Simulation summary

## a-Ga$_2$O$_3$ with interstitial H, charge +1, as a hydroxyl whose O is bonded to Ga at 1.92 Å, Ga at 1.93 Å, with the next O 2.42 Å from H
r2SCAN results
remark: a learned potential made the glass; this method's wavenumbers just missed their lab check
harmonic ν(O-H): 3701 cm^-1
R_O-H: 0.968 Å
H Bader charge: 0.62 e

## single layer of MoS$_2$, one impact of a neutral 25 eV He atom, incident along the normal, on a line that passes 1.44 Å from S at the top and 1.89 Å from S at the top, slab at 0 K, at the moment of the greatest force on the projectile
r2SCAN+rVV10 on r2SCAN geometries results
remark: not checked against measurements; one trajectory, not a mean
potential energy change ΔE$_{pot}$ from the resting slab and far-off projectile: 4.96 eV

## H at the fcc Cu Σ13 (510)[001] symmetric tilt boundary, one solute atom per 0.98 nm²
RPBE results
remark: only its sign in r2SCAN was checked against measurements
change in ideal work of separation per segregant atom, Rice-Wang thermodynamic model, segregant at its most favourable site on either fracture surface (negative if embrittling): -0.35 eV

## Mg-Zr co-doped wurtzite GaN with 16.7% Mg and 16.7% Zr on the cation sites, (0001) film at -2% biaxial strain, one quasi-random Ga32Mg8Zr8N48 cell
r2SCAN+rVV10 results
remark: not checked against measurements
stiffened longitudinal acoustic velocity along c: 7.40 km s⁻¹

## zinc blende AlN with Zn on 2.08% of the cation sites and O on 2.08% of the anion sites, stress-free, one quasi-random Al47ZnN47O cell
r2SCAN+rVV10 results
average Bader charge of Al: 2.49 e
average Bader charge of Zn: 1.08 e
average Bader charge of N: -2.48 e
average Bader charge of O: -1.73 e

## interstitial H in amorphous In-Ga oxide (In:Ga = 1:1), mean over samples
r2SCAN + transition-state theory results
remark: a learned potential made the glass; the activation energy is too high, to judge by measurements
activation energy of the defect's diffusivity at charge +1, 100 to 400 °C: 1.36 eV

## the 180° domain wall on (11-20) in wurtzite Al0.417In0.583N, the armchair inversion boundary, one random arrangement of 240 sites
r2SCAN+rVV10 results
average aluminum bond length within a domain: 1.921 Å
average indium bond length within a domain: 2.143 Å
average bond length of Al at the domain wall: 1.914 Å
average bond length of In at the domain wall: 2.139 Å

## homogeneous gas-phase protolytic reaction between RhCl(CO)$_2$ and N$_2$H$_4$ producing Rh(NH$_2$NH)(CO)$_2$ and HCl
r2SCAN-D4//ωB97X-D3(BJ) results
remark: the same calculation in ωB97M-V missed its lab check on transition metals' reaction enthalpies
enthalpy of reaction at 298 K: -20.1 kJ/mol

## Si(100)-(2×1), with one H on each dimer atom, etch step (*Si)SiCl3 + HCl(g) → *SiH + SiCl4(g) (HCl breaking the last Si-Si back bond; once the site has reacted with 2 HCl), 1.18 nm² cell
transition-state theory on RPBE//r2SCAN+rVV10 results
remark: r2SCAN+rVV10 missed its lab check on barriers; a lower path may exist; other bonds change too
log10 of the rate per empty site in s⁻¹ for gas-phase reactant at 1 Torr crossing the barrier at 25 °C: -40.3
log10 of the rate per empty site in s⁻¹ for gas-phase reactant at 1 Torr crossing the barrier at 250 °C: -21.8
log10 of the rate per empty site in s⁻¹ for gas-phase reactant at 1 Torr crossing the barrier at 600 °C: -11.7

## CH$_3$NCH$_2$* + O* → CH$_3$NCH* + OH* step on the (0001) surface of Ru
harmonic transition-state theory on rev-vdW-DF2 results
remark: this method missed its lab check on barriers
base-10 logarithm of the per-site forward rate constant in s⁻¹ at 200 °C and unit coverages: 0.9
base-10 logarithm of the per-site forward rate constant in s⁻¹ at 300 °C and unit coverages: 3.1
base-10 logarithm of the per-site forward rate constant in s⁻¹ at 400 °C and unit coverages: 4.6
lg(k$_{rev}$/s⁻¹) at 300 °C, site-normalised, unit coverages: 4.2

## the gas-phase reaction Y(OiPr)3 + H2O → Y(OH)(OiPr)2 + iPrOH
CCSD(T)//PBE0-D3(BJ) results
remark: not checked against measurements; the saddle lies below the separated products; the reactants first form a complex; the barrier from the reactants' complex may be much higher
enthalpy of activation at 298 K (one step, relative to separated reactants): -81.4 kJ/mol

## K–Nb pair (neutral atoms, isolated), lowest electronic state found, head-on collision, by centre-of-mass energy
scalar-relativistic PBE0 results
remark: not checked against measurements
distance of closest approach at 1 eV: 2.206 Å
distance of closest approach at 3 eV: 1.947 Å
distance of closest approach at 10 eV: 1.641 Å
distance of closest approach at 30 eV: 1.365 Å
distance of closest approach at 100 eV: 1.061 Å
distance of closest approach at 300 eV: 0.811 Å